{"formula": "In2CS", "sg": "P3m1", "case": "(11-20) surface, 3.8 Å film", "xc": "GGA-PBEsol", "mean distance to the nearest neighbour [Å]": 2.193, "distance between the film's outermost nuclei [Å]": 2.179, "shortest distance between two atoms [Å]": 2.101}
{"formula": "GeSi2C2Sn", "sg": "P3m1", "case": "(11-20) facet, thickness t = 7.0 Å", "xc": "GGA-PBEsol", "mean distance to the nearest neighbour [Å]": 1.976, "distance between the film's outermost nuclei [Å]": 6.525, "shortest distance between two atoms [Å]": 1.775}
{"formula": "TiCrCN", "sg": "P4/mmm", "case": "(1 1 0) facet, thickness t = 8.3 Å", "xc": "LDA", "remark": "doubtful", "mean distance to the nearest neighbour [Å]": 1.967, "distance between the film's outermost nuclei [Å]": 6.293, "shortest distance between two atoms [Å]": 1.880}
{"formula": "MnFePdSi", "case": "(110) film, about 8 Å thick, with Cr for the outermost Fe", "xc": "GGA-PBEsol", "mean distance to the nearest neighbour [Å]": 2.471, "height between the outermost atoms [Å]": 6.972, "distance from a replaced site to the nearest atom of the rest of the film [Å]": 2.511}
{"formula": "GaTe", "sg": "R3m", "case": "atomically thin sheet, 1-layer", "xc": "r²SCAN+D3(BJ)", "mean distance to the nearest neighbour [Å]": 2.546, "height between the outermost atoms [Å]": 4.949, "lattice constant a [Å]": 4.067}
{"formula": "AlGaLi2O4", "sg": "C2/m", "case": "(0 1 0) facet, thickness t = 5.7 Å", "xc": "GGA-PBEsol", "mean distance to the nearest neighbour [Å]": 1.862, "distance between the film's outermost nuclei [Å]": 4.589, "shortest distance between two atoms [Å]": 1.752}
{"formula": "NbZrCN", "sg": "P3m1", "case": "(11-20) facet, thickness t = 9.4 Å", "xc": "GGA-PBEsol", "mean distance to the nearest neighbour [Å]": 2.144, "distance between the film's outermost nuclei [Å]": 7.907, "shortest distance between two atoms [Å]": 2.049}
{"formula": "LaBiS3", "sg": "P3m1", "case": "(11-20) surface, 9.2 Å film", "xc": "GGA-PBE", "mean distance to the nearest neighbour [Å]": 2.662, "distance between the film's outermost nuclei [Å]": 8.090, "shortest distance between two atoms [Å]": 2.496}